With PBEsol+DMFT, we obtain for NiAg₂Mn₂O₆ [R3̄, No. 148] (remark: not the ground state) a largest long-lived d-shell local moment in the paramagnetic state of 2.952 μ_B and a largest instantaneous d-electron local moment of 3.134 μ_B.